{"compound": "Sn3Te", "space_group": "P4/mmm", "method": "v2-sregTM", "remark": "doubtful", "mean carrier speed at the Fermi energy [10⁵ m/s]": 8.166}